| Formula | System | Functional | Remark | log10 of the reactive uptake coefficient at 300 °C, excluding site blocking by the layer |
|---|---|---|---|---|
| reaction Ru(chd)(CO)3* → Ru(CO)3* + chd* on Ru(10-15) precovered with 11.8 H per nm² | 1.69 nm² cell, chd: 1,3-cyclohexadiene | harmonic transition-state theory on RPBE//rev-vdW-DF2 | DFT didn't follow the whole path; may be too fast, as any rise to the separated fragments isn't counted | -20.0 |